- Pd5Ag2Au [Cmmm]: r²SCAN mass per unit volume 12.45 g/cm³, avg. NN distance rNN 2.800 Å, unit-cell edge length a 7.957 Å, b-axis lattice constant 7.982 Å, unit cell dimension c 3.969 Å, average bond length from Ag to its 12 closest atoms 2.814 Å
- Ti4TlIn3Sn4 [Cm]: r²SCAN mass per unit volume 8.020 g/cm³, avg. NN distance rNN 2.902 Å, unit-cell edge length a 8.182 Å, b-axis lattice constant 8.221 Å, unit cell dimension c 7.754 Å, conventional unit-cell parameter β 105.2 degrees